DFT results

Formula; Space group; Functional; Remark; Heat of formation [eV atom⁻¹]; experimental value
Pb₂NH; #166; DFT-LDA; -; 0.37; -
Cd₂MgS₂Se; #119; GGA-PBEsol; -; -0.86; -
Ga₂AlNAs₂; #119; r²SCAN; -; -0.31; -
HfNb3N4; P-6m2; r²SCAN; -; -1.43; -
A15 V3Sn; Pm-3n; GGA-PBEsol; -; -0.11; formation enthalpy -66.9 kJ/mol (cubic, 298 K)
RhCuAl₂; #225; WC; -; -0.63; -
LaN₂; #225; PET-MAD-S 1.6 (machine-learned potential); -; 0.24; -
TiTaCu₂; #187; vdW-DF-cx; doubtful: it includes the strain energy of another functional's geometry; 0.19; -
ordered Hf₀.₅Ti₀.₅Ge; #123; DFT-LDA; -; -0.58; -
ZrSnS₄; #82; PET-OMAD-S (machine-learned potential); -; -0.73; -
CaGaN; #129; SevenNet-l3i5 (machine-learned potential); -; -0.75; -
anatase (titanium dioxide); -; MACE-MPA-0+D3(BJ) (machine-learned potential); -; -3.22; formation enthalpy -939.7 kJ/mol (anatase, 298 K)
rock-salt InN; Fm-3m; PET-MAD-S 1.6 (machine-learned potential); -; 0.04; InN (P63mc): formation enthalpy -4.8 kcal/mol, or -0.104 eV/atom (298 K)
Ti₂CS; #194; PET-MAD-S 1.6 (machine-learned potential); -; -1.47; -
B₂AlP₂Sb; #156; GGA-PBEsol; -; 0.02; -
ScAlN2; P-4m2; GGA-PBEsol; -; -1.50; -